Computed values

When ordered Hf0.25Zr0.25Ti0.5O2 (C222) ((100) biaxial strain, ε = -2%) is calculated with GLLB-SC (remark: doubtful), the hole effective mass (harmonic mean over directions) is 2.599 mₑ.
We ran DFT (PBEsol) on MgZrRuSn (F-43m) and found that its formation enthalpy is -0.24 eV per atom.
We ran DFT (PBE) on a sheet of SnSeS and found that its calculated smallest valence-to-conduction band gap at the same k-point is 1.371 eV.
We ran DFT (PBE) on K2CuAs (Cmcm) (at p = 1.5 GPa) and found that its lowest ω_opt(Γ) (< 0 if imaginary) is 70.64 cm-1.
We ran DFT (PBE) on Ga5AlP4As2 (P3m1) (uniaxial [11-20] strain of +0.8%) and found that its lattice parameter a is 3.949 Å, its cell parameter along the c axis is 19.62 Å, its calculated density is 4.049 g/cm³, its mean nearest-neighbor separation is 2.375 Å, its min. Al–1NN distance is 2.421 Å and its longest Al bond length in the first coordination shell is 2.533 Å.
We ran PET-OMat-S (machine-learned potential) on TaHf5C4Si2 (P-3m1) and found that its cell volume per atom is 14.3 Å³/atom.
When ZrSiC2 (P3m1) (P3m1 configuration, 38% heteroatomic pairs) is calculated with DFT (PBE) (remark: doubtful: the gap is so narrow that the bands may be inverted), the hole effective mass (harmonic mean over directions) is 0.264 mₑ.
We ran DFT-LDA on ordered Sn0.25Ge0.125Si0.625 (Cm) and found that its cell volume per atom is 22.8 Å³/atom.
We ran PW91 on Al (P6/mmm) and found that its DOS at the Fermi level is 0.449 states/eV per atom.
When PtSeTe (P3m1) (uniaxial [11-20] strain of -2.4%) is calculated with DFT (PBEsol), the average DOS within approximately ±0.2 eV of the Fermi level is 0.344 states/eV per atom, the E(ε) − E(0) is 4.843 meV/atom and the uniaxial tensile stress (negative in compression) is -2.854 GPa.
When Gd4Zn5Ge6 (Cmc21) is calculated with PBE+U, the formation enthalpy is -0.54 eV per atom.
When PbGeCSe (P3m1) is calculated with rev-vdW-DF2, the calculated electronic band gap is 0.00 eV.
We ran PW91 on NbWO5 (I4mm) and found that its formation enthalpy is -2.35 eV per atom.
When Li5PS4Cl2 (Amm2) (+1% biaxial strain parallel to (001), zero out-of-plane strain) is calculated with DFT (r2SCAN), the hole effective mass (harmonic mean over directions) is 1.554 mₑ, the E(ε) − E(0) is 0.767 meV/atom and the average in-plane stress (tensile positive) is 0.800 GPa.
We ran DFT (PBEsol) on ZrTa2C3 (C2/m) (remark: doubtful: it includes the strain energy of another functional's geometry) and found that its formation enthalpy is -0.80 eV per atom.
When In3I2Br (P-6m2) is calculated with DFT (PBE), the cell volume per atom is 41.5 Å³/atom.
We ran DFT (PBEsol) on NiAg2Al5 (Pmm2) and found that its cell volume per atom is 15.2 Å³/atom.
We ran SCAN on KAsCO (R3m) and found that its me* is 0.69 mₑ.
When AuPd2Sn (Ama2) is calculated with DFT (PBEsol), the calculated electronic band gap is 0.00 eV.
We ran DFT (PBEsol) on fcc Cu (at p = 6 GPa) and found that its lattice parameter a is 3.527 Å, its calculated density is 9.621 g/cm³, its mean nearest-neighbor separation is 2.494 Å, its min. Cu–1NN distance is 2.494 Å, its longest Cu bond length in the first coordination shell is 2.494 Å and its ΔV/V is -3.262 %. In the lab, Cu (Fm-3m) at ambient pressure shows a density of 8960 kg/m³ (at STP). In the lab, Cu (fcc, Fm-3m) at ambient pressure shows a = 3.61 Å (298 K).
When HfPtSe4 (P2/m) ((100) biaxial strain, ε = -1.5%) is calculated with PBE+D3(BJ), the longest Hf bond length in the first coordination shell is 2.660 Å and the strain along the (100) plane normal is 1.329 %.
When BaGeF6 (R-3m) ((0001) biaxial strain, ε = +0.8%) is calculated with WC, the lowest ω_opt(Γ) (< 0 if imaginary) is -48.05 cm-1.
When cadmoselite (CdSe) (+3% [0001] uniaxial strain, lateral dimensions fixed) is calculated with DFT (PBEsol) (remark: without LO-TO splitting), the highest-frequency Γ mode without LO–TO splitting is 172 cm-1.
When Ba2FeNbO6 (P4/mmm) (at 7.5 GPa) is calculated with revTPSS, the magnetic moment is 0.41 μB per atom.